Simulation summary

[rev-vdW-DF2] the reaction RuH* + H* → Ru* + H2* on Ru(0001) (remark: this method missed its lab check): activation energy relative to the separately adsorbed reactants = 0.60 eV
[r2SCAN+rVV10//rev-vdW-DF2] reaction Mo(C6H6)* + O* → Mo* + cyclo[CH(O)CHCHCHCHCH]* on Mo(111) (remark: the same calculation in rev-vdW-DF2 missed its lab check; the saddle is only one stage's, and another may be higher; DFT didn't follow the whole path): activation energy relative to the separately adsorbed reactants = 1.87 eV
[RPBE//rev-vdW-DF2] surface reaction between Al(CH3)3F* and RhF5* giving Al(CH3)2F* and Rh(CH3)F5* on rhodium (111) (remark: a bond is so stretched that an adsorbate may be little more than its pieces; a pose with a barely broken bond is lower; only an estimate, as no saddle converged; further bonds break past the saddle): activation energy relative to the separately adsorbed reactants = 1.31 eV